Computed values

- Sc5PdPt2 [Pbam]: r2SCAN bare conduction-electron plasma energy E<sub>p</sub> 2.47 eV, smallest principal value of unscreened ħω_p 2.15 eV, lowest volume plasmon energy E<sub>p</sub> 12.00 eV, −ε′/ε″ (633 nm) 0.19, absorptance averaged over the solar spectrum in the opaque limit 46 %, visible transmittance T<sub>vis</sub> at a film thickness of 10 nm 37 %
- Sc-Rh-Pt-Zn compound Sc<sub>4</sub>RhPt<sub>2</sub>Zn [R-3m, rhombohedral]: r2SCAN bare conduction-electron plasma energy E<sub>p</sub> 4.68 eV, smallest principal value of unscreened ħω_p 4.50 eV, lowest volume plasmon energy E<sub>p</sub> 12.52 eV, −ε′/ε″ (633 nm) 0.56, absorptance averaged over the solar spectrum in the opaque limit 40 %, visible transmittance T<sub>vis</sub> at a film thickness of 10 nm 50 %
- Ti-Cu-Zn compound TiCu<sub>6</sub>Zn<sub>5</sub> [Cmmm, orthorhombic]: r2SCAN bare conduction-electron plasma energy E<sub>p</sub> 4.47 eV, smallest principal value of unscreened ħω_p 3.46 eV, lowest volume plasmon energy E<sub>p</sub> 13.66 eV, −ε′/ε″ (633 nm) 0.27, absorptance averaged over the solar spectrum in the opaque limit 34 %, visible transmittance T<sub>vis</sub> at a film thickness of 10 nm 15 %
- strontium copper silicide (SrCu<sub>4</sub>Si<sub>2</sub>) [Cmmm, orthorhombic]: r2SCAN bare conduction-electron plasma energy E<sub>p</sub> 6.29 eV, smallest principal value of unscreened ħω_p 5.92 eV, lowest volume plasmon energy E<sub>p</sub> 14.44 eV, −ε′/ε″ (633 nm) 0.43, absorptance averaged over the solar spectrum in the opaque limit 38 %, visible transmittance T<sub>vis</sub> at a film thickness of 10 nm 41 %